First-principles data

- Hf dopant on the Zr site at the 180° (100) domain wall in orthorhombic Pca2_1 Hf0.5Zr0.5O2, with the tetragonal pattern reversed and the polar layers in register, cations ordered in planes that alternate along c, charge 0, defect at (0.5, 0, 0.5) of the non-polar parent's cell, one defect per 51 Å² of wall, wall moving with oxygen crossing the cation plane: r2SCAN on r2SCAN+rVV10 geometries (remark: not checked against measurements) barrier for the wall to step through the defect (easier direction) 0.089 eV, barrier for the wall to step through the defect (harder direction) 0.116 eV, highest overall climb for the wall to pass the defect (easier direction) 0.125 eV, highest overall climb for the wall to pass the defect (harder direction) 0.130 eV, barrier for the same area of wall without the defect 0.105 eV
- Si_Al at the 180° (10-10) domain wall in wurtzite AlN, zigzag-type IDB*, defect charge state +1, defect coverage of one per 185 Å² of wall, planar wall displacement: r2SCAN on r2SCAN+rVV10 geometries (remark: not checked against measurements; uncorrected for its images' field, which can attract the wall) barrier for the wall to step through the defect (easier direction) 6.066 eV, barrier for the wall to step through the defect (harder direction) 6.202 eV, highest overall climb for the wall to pass the defect (easier direction) 6.113 eV, highest overall climb for the wall to pass the defect (harder direction) 6.202 eV
- wz-AlN with V_N at the 180° DW on (21-30), wall: IDB*, kink spacing: 2½ cells, step: motion of these kinks, biaxial strain normal to polar axis: -2%, defect charge: +1, wall area per defect: 81 Å²: r2SCAN on r2SCAN+rVV10 geometries (remark: not checked against measurements; uncorrected for its images' field, which can attract the wall) barrier for the wall to step through the defect (easier direction) 0.775 eV, barrier for the wall to step through the defect (harder direction) 0.779 eV, highest overall climb for the wall to pass the defect (easier direction) 1.535 eV, highest overall climb for the wall to pass the defect (harder direction) 1.569 eV
- Ti dopant on the Hf site at the 180° (010) domain wall in orthorhombic Pca2_1 Hf0.5Zr0.5O2, Pbca-like DW, reversed tetragonal mode, in-register polar layers, c-layered cations, q = 0, defect at nonpolar parent position (0, 0, 0), A_DW = 53 Å² per defect, DW motion via the through-cation-plane O path: PBEsol on r2SCAN+rVV10 geometries (remark: not checked against measurements) barrier for the wall to step through the defect (easier direction) 0.629 eV, barrier for the wall to step through the defect (harder direction) 0.643 eV, highest overall climb for the wall to pass the defect (easier direction) 0.772 eV, highest overall climb for the wall to pass the defect (harder direction) 0.772 eV, barrier for the same area of wall without the defect 0.729 eV
- polar orthorhombic Pca2₁ HfO2 with an O vacancy at the 180° domain wall on (010), with the tetragonal pattern reversed and the polar layers in register, which is locally Pbca, at +1% biaxial strain across the polar axis, charge 0, defect at (0.25, 0.25, 0.25) of the non-polar parent's cell, 4-fold O site, one defect per 53 Å² of wall, wall moving with oxygen crossing the cation plane: PBEsol on r2SCAN+rVV10 geometries (remark: not checked against measurements) barrier for the wall to step through the defect (easier direction) 0.860 eV, barrier for the wall to step through the defect (harder direction) 0.871 eV, highest overall climb for the wall to pass the defect (easier direction) 0.860 eV, highest overall climb for the wall to pass the defect (harder direction) 0.871 eV, barrier for the same area of wall without the defect 0.836 eV
- substitutional Nb on the Li site at the 180° (11-20) domain wall of LiNbO3 (R3c), on the Y wall with the defect in charge state +4 at (0.25, 0.25, 0.25) of the paraelectric parent's rhombohedral cell, one defect every 82 Å² of wall: r2SCAN on r2SCAN+rVV10 geometries (remark: not checked against measurements; uncorrected for its images' field, which can attract the wall) barrier for the wall to step through the defect (easier direction) 1.233 eV, barrier for the wall to step through the defect (harder direction) 1.242 eV, highest overall climb for the wall to pass the defect (easier direction) 1.276 eV, highest overall climb for the wall to pass the defect (harder direction) 1.356 eV
- Mg in place of Ga paired with O in place of N at the 180° domain wall on (10-10) in wurtzite GaN, the zigzag inversion boundary IDB*, charge 0, defect at (0.333, 0.667, 0) and (0.333, 0.667, -0.5) of the non-polar parent's cell, one defect per 99 Å² of wall, wall moving held flat: HSE06 on r2SCAN+rVV10 geometries (remark: not checked against measurements) barrier for the wall to step through the defect (easier direction) 3.241 eV, barrier for the wall to step through the defect (harder direction) 3.267 eV, highest overall climb for the wall to pass the defect (easier direction) 3.526 eV, highest overall climb for the wall to pass the defect (harder direction) 3.920 eV, barrier for the same area of wall without the defect 3.425 eV
- Ga in place of Zn at the 180° domain wall on (21-30) in wurtzite ZnO, an IDB* with a kink every 2½ cells, whose step moves those kinks, charge +1, one defect per 89 Å² of wall: LDA on r2SCAN+rVV10 geometries (remark: not checked against measurements; uncorrected for its images' field, which can attract the wall) barrier for the wall to step through the defect (easier direction) 0.547 eV, barrier for the wall to step through the defect (harder direction) 0.547 eV, highest overall climb for the wall to pass the defect (easier direction) 0.607 eV, highest overall climb for the wall to pass the defect (harder direction) 0.616 eV
- B_Al at the 180° (21-30) domain wall in wurtzite AlN, IDB* with kinks 2.5 u.c. apart, migration step = shift of the existing kinks, q = 0, A_wall = 82 Å² per defect: r2SCAN+rVV10 (remark: not checked against measurements) barrier for the wall to step through the defect (easier direction) 0.712 eV, barrier for the wall to step through the defect (harder direction) 0.716 eV, highest overall climb for the wall to pass the defect (easier direction) 1.242 eV, highest overall climb for the wall to pass the defect (harder direction) 1.242 eV, barrier for the same area of wall without the defect 1.025 eV
- Si in place of Ga at the 180° domain wall on (10-10) in wurtzite GaN, the zigzag inversion boundary IDB*, charge +1, one defect per 99 Å² of wall, wall moving held flat: HSE06 on r2SCAN+rVV10 geometries (remark: not checked against measurements; uncorrected for its images' field, which can attract the wall) barrier for the wall to step through the defect (easier direction) 3.806 eV, barrier for the wall to step through the defect (harder direction) 3.963 eV, highest overall climb for the wall to pass the defect (easier direction) 3.806 eV, highest overall climb for the wall to pass the defect (harder direction) 3.963 eV
- Hf in place of Al at the 180° domain wall on (21-30) in wurtzite AlN, an IDB* with a kink every 2½ cells, whose step moves those kinks, charge +1, one defect per 82 Å² of wall: LDA on r2SCAN+rVV10 geometries (remark: not checked against measurements; uncorrected for its images' field, which can attract the wall) barrier for the wall to step through the defect (easier direction) 0.711 eV, barrier for the wall to step through the defect (harder direction) 0.720 eV, highest overall climb for the wall to pass the defect (easier direction) 1.044 eV, highest overall climb for the wall to pass the defect (harder direction) 1.059 eV
- Mn_Al at the 180° (10-10) domain wall in wurtzite AlN, zigzag-type IDB*, defect charge state -1, defect coverage of one per 93 Å² of wall, planar wall displacement: HSE06 on r2SCAN+rVV10 geometries (remark: not checked against measurements; uncorrected for its images' field, which can attract the wall) barrier for the wall to step through the defect (easier direction) 3.037 eV, barrier for the wall to step through the defect (harder direction) 3.267 eV, highest overall climb for the wall to pass the defect (easier direction) 3.249 eV, highest overall climb for the wall to pass the defect (harder direction) 3.267 eV
- Li_Zn at the 180° (10-10) domain wall in wurtzite ZnO, zigzag-type IDB*, defect charge state -1, defect coverage of one per 101 Å² of wall, planar wall displacement: HSE06 on r2SCAN+rVV10 geometries (remark: not checked against measurements; uncorrected for its images' field, which can attract the wall) barrier for the wall to step through the defect (easier direction) 1.359 eV, barrier for the wall to step through the defect (harder direction) 1.488 eV, highest overall climb for the wall to pass the defect (easier direction) 1.547 eV, highest overall climb for the wall to pass the defect (harder direction) 1.555 eV
- Fe substituting for Ti at the 180° domain wall on (100) in tetragonal PbTiO3, a and b fixed to the SrTiO3 lattice, q = -1, defect site (0.5, 0.5, 0.5) in the paraelectric reference cell, 65 Å² of wall per defect, wall kept planar as it moves: PBEsol on r2SCAN+rVV10 geometries (remark: not checked against measurements; uncorrected for its images' field, which can attract the wall) barrier for the wall to step through the defect (easier direction) 0.235 eV, barrier for the wall to step through the defect (harder direction) 0.237 eV, highest overall climb for the wall to pass the defect (easier direction) 0.364 eV, highest overall climb for the wall to pass the defect (harder direction) 0.364 eV
- K substituting for Pb at the 180° domain wall on (100) in tetragonal PbTiO3, a and b fixed to the SrTiO3 lattice, q = -1, defect site (0, 0, 0) in the paraelectric reference cell, 65 Å² of wall per defect, wall kept planar as it moves: LDA on r2SCAN+rVV10 geometries (remark: not checked against measurements; uncorrected for its images' field, which can attract the wall; may not be converged with the cell's length) barrier for the wall to step through the defect (easier direction) 0.273 eV, barrier for the wall to step through the defect (harder direction) 0.417 eV, highest overall climb for the wall to pass the defect (easier direction) 0.531 eV, highest overall climb for the wall to pass the defect (harder direction) 0.532 eV
- Lu in place of Ga at the 180° domain wall on (10-10) in wurtzite GaN, the zigzag inversion boundary IDB*, charge 0, one defect per 99 Å² of wall, wall moving held flat: r2SCAN on r2SCAN+rVV10 geometries (remark: not checked against measurements) barrier for the wall to step through the defect (easier direction) 3.348 eV, barrier for the wall to step through the defect (harder direction) 3.486 eV, highest overall climb for the wall to pass the defect (easier direction) 3.504 eV, highest overall climb for the wall to pass the defect (harder direction) 3.521 eV, barrier for the same area of wall without the defect 3.418 eV
- N dopant on the O site at the 180° (100) domain wall in orthorhombic Pca2_1 HfO2, with the tetragonal pattern reversed and the polar layers in register, charge -1, defect at (0.25, 0.25, 0.25) of the non-polar parent's cell, 4-fold O site, one defect per 51 Å² of wall, wall moving with oxygen crossing the cation plane: LDA on r2SCAN+rVV10 geometries (remark: not checked against measurements; uncorrected for its images' field, which can attract the wall) barrier for the wall to step through the defect (easier direction) 0.071 eV, barrier for the wall to step through the defect (harder direction) 0.211 eV, highest overall climb for the wall to pass the defect (easier direction) 0.269 eV, highest overall climb for the wall to pass the defect (harder direction) 0.271 eV
- Ba dopant on the Hf site at the 180° (010) domain wall in orthorhombic Pca2_1 Hf0.5Zr0.5O2, Pbca-like DW, reversed tetragonal mode, in-register polar layers, c-layered cations, q = -2, defect at nonpolar parent position (0, 0, 0), A_DW = 53 Å² per defect, DW motion via the through-cation-plane O path: HSE06 on r2SCAN+rVV10 geometries (remark: not checked against measurements; uncorrected for its images' field, which can attract the wall) barrier for the wall to step through the defect (easier direction) 0.743 eV, barrier for the wall to step through the defect (harder direction) 0.875 eV, highest overall climb for the wall to pass the defect (easier direction) 1.030 eV, highest overall climb for the wall to pass the defect (harder direction) 1.162 eV
- a proton bound to N at the 180° domain wall on (21-30) in wurtzite GaN, an IDB* with a kink every 2½ cells, whose step moves those kinks, charge +1, one defect per 87 Å² of wall: r2SCAN+rVV10 (remark: not checked against measurements; uncorrected for its images' field, which can attract the wall) barrier for the wall to step through the defect (easier direction) 0.789 eV, barrier for the wall to step through the defect (harder direction) 0.792 eV, highest overall climb for the wall to pass the defect (easier direction) 1.759 eV, highest overall climb for the wall to pass the defect (harder direction) 1.820 eV
- proton sitting on O at the 180° domain wall parallel to (010) in the polar orthorhombic Pca2₁ phase of ZrO2, tetragonal mode preserved across the wall, polar layers in registry, charge state +1, defect at (0.25, 0.25, 0.25) in the nonpolar parent cell, 4-fold coordinated O site, one defect per 54 Å² of wall, wall motion with O remaining inside its cation tetrahedron: r2SCAN+rVV10 (remark: not checked against measurements; the proton changes its anion as the wall passes; a lower form on the path isn't counted; a well on the path isn't counted; uncorrected for its images' field, which can attract the wall; the defect changes its form as the wall passes) barrier for the wall to step through the defect (easier direction) 0.709 eV, barrier for the wall to step through the defect (harder direction) 0.709 eV
- Sr in place of Hf at the 180° domain wall on (100) in polar orthorhombic (Pca21) HfO2, with the tetragonal pattern kept and the polar layers in register, charge -2, defect at (0, 0, 0) of the non-polar parent's cell, one defect per 51 Å² of wall, wall moving with oxygen staying in its cation tetrahedron: r2SCAN on r2SCAN+rVV10 geometries (remark: not checked against measurements; the fixed cell favours places midway through a step; depends on the cell's width; no true barrier, as the top lies below an end in this method; uncorrected for its images' field, which can attract the wall) barrier for the wall to step through the defect (easier direction) -0.009 eV, barrier for the wall to step through the defect (harder direction) -0.008 eV
- O_N at the 180° (21-30) domain wall in wurtzite AlN, IDB* with kinks 2.5 u.c. apart, migration step = shift of the existing kinks, q = +1, A_wall = 82 Å² per defect: r2SCAN on r2SCAN+rVV10 geometries (remark: not checked against measurements; uncorrected for its images' field, which can attract the wall) barrier for the wall to step through the defect (easier direction) 0.869 eV, barrier for the wall to step through the defect (harder direction) 0.871 eV, highest overall climb for the wall to pass the defect (easier direction) 1.168 eV, highest overall climb for the wall to pass the defect (harder direction) 1.237 eV
- Zn_Ga at the 180° (10-10) domain wall in wurtzite GaN, zigzag-type IDB*, defect charge state -1, defect coverage of one per 99 Å² of wall, planar wall displacement: r2SCAN on r2SCAN+rVV10 geometries (remark: not checked against measurements; uncorrected for its images' field, which can attract the wall) barrier for the wall to step through the defect (easier direction) 3.392 eV, barrier for the wall to step through the defect (harder direction) 3.576 eV, highest overall climb for the wall to pass the defect (easier direction) 3.549 eV, highest overall climb for the wall to pass the defect (harder direction) 3.576 eV
- Si_Zn at the 180° (21-30) domain wall in wurtzite ZnO, IDB* with kinks 2.5 u.c. apart, migration step = shift of the existing kinks, q = +2, A_wall = 89 Å² per defect: PBEsol on r2SCAN+rVV10 geometries (remark: not checked against measurements; uncorrected for its images' field, which can attract the wall) barrier for the wall to step through the defect (easier direction) 0.741 eV, barrier for the wall to step through the defect (harder direction) 0.750 eV, highest overall climb for the wall to pass the defect (easier direction) 0.741 eV, highest overall climb for the wall to pass the defect (harder direction) 0.859 eV